Simulation summary

Q: What does r2SCAN give for the (001) orthorhombic Al5Ru6W surface (Cmmm) (terminated by half a plane of Al, with 3 Ru beneath)?
A: The direction-averaged surface stress (tensile positive) is 1.3 N/m.

Task: estimate the r2SCAN result for the (010) orthorhombic Al2Zn3Y3 surface (Cmcm) (terminated by 2 Y, with 2 Zn beneath).
Answer: direction-averaged surface stress (tensile positive) 0.0 N/m

Q: What does r2SCAN give for the (001) monoclinic AlPd2Ca2 surface (C2/c) (terminated by half a plane of Al, with Ca beneath)?
A: The direction-averaged surface stress (tensile positive) is 1.1 N/m.

Task: estimate the r2SCAN result for the (101) tetragonal Nb5Si3 surface (I4/mcm) (terminated by half a plane of Si, with Nb beneath).
Answer: direction-averaged surface stress (tensile positive) 2.2 N/m

Q: What does r2SCAN give for the (10-10) beta-CuSCN surface (P63mc) (CuSCN-terminated, with CuSCN beneath)?
A: The direction-averaged surface stress (tensile positive) is -0.6 N/m.

Task: estimate the r2SCAN result for the (001) orthorhombic Al2Ag3Ba surface (Cmcm) (terminated by half a plane of Al, with BaAg3 beneath).
Answer: direction-averaged surface stress (tensile positive) 0.3 N/m

Task: estimate the r2SCAN result for the (001) orthorhombic RuY3 surface (Pnma) (Ru-terminated, with Y beneath).
Answer: direction-averaged surface stress (tensile positive) -0.4 N/m

Q: What does r2SCAN give for the (11-20) rhombohedral Ag6SiF12 surface (R-3) (AgF-terminated, with Ag beneath)?
A: The direction-averaged surface stress (tensile positive) is 0.0 N/m.

Task: estimate the r2SCAN result for the (100) orthorhombic RhVAs surface (Pnma) (V-terminated, with Rh beneath).
Answer: direction-averaged surface stress (tensile positive) -1.5 N/m

Q: What does r2SCAN give for the (110) cubic InPt4Ce surface (F-43m) (terminated by half a plane of Pt, with CePt2In beneath)?
A: The direction-averaged surface stress (tensile positive) is 2.2 N/m.

Q: What does r2SCAN give for the (001) surface of Zr2CuSb3 (P-4m2) (ending in Sb over Zr)?
A: The direction-averaged surface stress (tensile positive) is 0.6 N/m.

Q: What does r2SCAN give for the (11-20) rhombohedral ZnMgSeS surface (R3m) (ZnMgSeS-terminated, with ZnMgSeS beneath)?
A: The direction-averaged surface stress (tensile positive) is 0.1 N/m.

Task: estimate the r2SCAN result for the (010) monoclinic Ba6Si2O surface (P21/c) (Ba-terminated, with Ba and Si beneath).
Answer: direction-averaged surface stress (tensile positive) 0.6 N/m

Task: estimate the r2SCAN result for the (100) half-Heusler RhHfSb surface (terminated by half a plane of Rh, with HfSb beneath).
Answer: direction-averaged surface stress (tensile positive) 1.5 N/m

Q: What does r2SCAN+rVV10 give for the (001) monoclinic Te surface (C2/m) (terminated by half a plane of Te, with Te and Te beneath)?
A: The direction-averaged surface stress (tensile positive) is 0.1 N/m.

Q: What does r2SCAN+rVV10 give for the (001) surface of YAgSn2Se4 (P2/m) (ending in half a plane of Sn over 2 Se)?
A: The direction-averaged surface stress (tensile positive) is 0.4 N/m.